Simulation summary

* C54 TiSi$_2$ (010) surface, 10.2 Å film: AM05 work function φ 4.43 eV; vs measured: TiSi2 (Fddd): work function 3.95 eV
* Ta$_2$Si, (101)-cut slab, about 10 Å thick, with Pb for the outermost Si: PBEsol work function φ 4.07 eV